DFT results

According to DFT-HSE06, Ni on Zn's site in zinc-blende ZnS (F-43m) (remark: this method missed its lab check) has an upper limit of the stable charge-state range of 0.00 e and a lowest stable charge state of -1 e. At the RPBE on rescaled r²SCAN geometries level, a F_i center in niobium diboride (P6/mmm) (lowest-energy site, F coordinated by 1 B, relative to gas-phase F2) (remark: not checked against measurements; the real crystal is probably full of vacancies, unlike this ideal one) shows a solution energy E_sol excluding zero-point energy of 3.80 eV and a dissolution energy with r2SCAN zero-point correction of 3.86 eV.